First-principles data

- ZnCd3Si4As8 in C2: HSE06 energy of mixing from ZnSiAs2 and CdSiAs2 in the I-42d structure 8.359 meV/atom